Calculated properties

diamond cubic Si in Fd-3m, No. 227, C<sub>Si</sub>-V<sub>Si</sub> complex, charge -1, spin 1/2, about Cs symmetry, nucleus: Si with 4 Si at 2.35 to 2.36 Å, 3.81 Å from the atom with the most spin, mean of 2 alike by PBEsol on HSE06 geometries -> Voronoi atomic spin population ρ 0.036 electrons